{"compound": "Pt₅InAl₄", "space_group": "P4/mmm, #123", "method": "DFT-r2SCAN", "formation enthalpy [eV atom⁻¹]": -0.90}